orthorhombic As2 Be1 Si1 (Pmc21) was studied in r²SCAN+rVV10, where its bulk modulus K equals 86 GPa. orthorhombic Ga3 Pt5 (Pmma) was studied in DFT (r2SCAN), where its bulk modulus K equals 189 GPa. tetragonal Ca4 Li10 Na1 Nb1 S20 Si4 (I-42m) was studied in r²SCAN+rVV10, where its bulk modulus K equals 43 GPa. tetragonal Ba6 O16 Sn5 (I4/mmm) was studied in DFT (r2SCAN), where its bulk modulus K equals 142 GPa. Within DFT (r2SCAN), rhombohedral C2 Li1 O2 Zr3 (R-3m) is found to have a bulk modulus K of 152 GPa. Within DFT (r2SCAN), Mg3CuAu9Zn7 (Pmmm) is found to have a bulk modulus K of 118 GPa. rhombohedral Ca1 H1 O1 Rh1 Te2 (R3m) was studied in r²SCAN+rVV10, where its bulk modulus K equals 55 GPa. cubic Ho1 Ni4 Zn1 (F-43m) was studied in DFT (r2SCAN), where its bulk modulus K equals 156 GPa.